{"formula": "α-cristobalite SiO2(101) with 4.9 single silanols per nm²", "case": "reaction O-AlH2(NMe3)* + O3 → O-AlH(NMe3)(OOOH)* (oxidant's insertion; following O-H* + AlH3(NMe3) → O-AlH2(NMe3)* + H2; the grafted Al is bonded to one O of the surface), 1.63 nm² cell", "xc": "r2SCAN+rVV10", "formed Al-O bond length in the final state (FS) [angstrom]": 1.78, "formed H-O bond length in the final state (FS) [angstrom]": 0.98}
{"formula": "amorphous indium gallium zinc oxide with an atomic ratio of In:Ga:Zn = 1:4:1", "case": "O atom (of a hydroxyl; neighbours Ga at 1.93 Å (which has 5 O), In at 2.30 Å (6 O); H at 0.967 Å; 0.97 Å from the defect) at interstitial H (charge +1; as a hydroxyl; nearest metals Ga at 2.4 Å, In at 2.8 Å, Ga at 2.8 Å, Ga at 3.0 Å and In at 3.1 Å), 1 eV broadening, energy scale calibrated to ZnO's measured peak", "xc": "r2SCAN with half a core hole", "remark": "such values missed their lab check; a learned potential made the glass", "leading-edge position of the O K-edge XAS at σ_abs = 0.25 Mb [eV]": 533.89, "spectral centroid Ec of the oxygen K-edge absorption in the range 528 to 548 eV [eV]": 539.90, "X-ray absorption peak energy Ep (O K edge, 1st of 4 peaks) [eV]": 536.3, "O K-edge XAS peak position (peak 2 of 4) [eV]": 538.2, "position of the 3rd of 4 oxygen K-edge X-ray absorption peaks [eV]": 540.0, "O K-edge XAS peak position (4th of 4 peaks) [eV]": 546.7}
{"formula": "ordered Hf₀.₅Zr₀.₅O₂", "sg": "Pc", "case": "La_{Zr}-Y_{Hf} associate, polar orthorhombic phase, Hf and Zr in alternate (001) planes, charge -1, spin 1/2, about C1 symmetry, nucleus: Hf with 7 O at 2.02 to 2.27 Å, 4.01 Å from the atom with the most spin", "xc": "r2SCAN on HSE06 geometries", "remark": "this charge is never the stable one", "atomic spin population (Voronoi partitioning) [electrons]": 0.006}
{"formula": "bare wurtzite ZnO(101̄0)", "case": "ordered monolayer of the sulfonic acid C8H18O3S (R-SO3H → RSO3* + H*, R = octyl, H* on a surface anion), 2.98 molecules per nm², 1 per cell", "xc": "r2SCAN+rVV10 on rev-vdW-DF2 geometries", "remark": "not checked against measurements", "reaction energy per molecule relative to the uncoated surface and gas-phase molecules (negative = favorable) [eV]": -3.60}